Calculated properties

wurtzite ZnO doped with 75% Mg on the cation sites, stress-free, one quasi-random Mg36Zn12O48 cell; HSE06 on r2SCAN+rVV10 geometries (remark: this method missed its lab check); calculated electronic band gap (counting any defect levels) 4.34 eV
isolated neutral Zr–Au atom pair, lowest electronic state found, head-on collision, by centre-of-mass energy; scalar-relativistic ωB97M-V (remark: not checked against measurements); distance of closest approach at 1000 eV 0.726 Å; distance of closest approach at 3000 eV 0.530 Å
amorphous In-Ga-Zn oxide (In:Ga:Zn = 2:1:1), Zn atom (bonded to 4 O; 3.61 Å from the defect) at an O vacancy (charge +2; the missing O was bonded to 3 In and 1 Zn; nearest metals In at 2.4 Å, Zn at 2.5 Å, In at 2.6 Å, In at 2.6 Å and In at 3.4 Å); HSE06 on r2SCAN geometries (remark: such values missed their lab check; a learned potential made the glass); QCC C_Q for Zn-67 25.8 MHz
AlN, O interstitial, charge -2, no free-carrier scattering, 1e20 defects/cm³; PBEsol (partly with r2SCAN force constants) + T-matrix and Boltzmann transport (remark: the same calculation in r2SCAN missed its lab check on dopants that give free carriers; the defect's scattering is probably a little low); average inverse phonon lifetime due to defects at 2 THz 4.3 ns⁻¹; average inverse phonon lifetime due to defects at 3 THz 38 ns⁻¹; average inverse phonon lifetime due to defects at 4 THz 250 ns⁻¹; average inverse phonon lifetime due to defects at 6 THz 150 ns⁻¹; average inverse phonon lifetime due to defects at 8 THz 150 ns⁻¹; average inverse phonon lifetime due to defects at 12 THz 140 ns⁻¹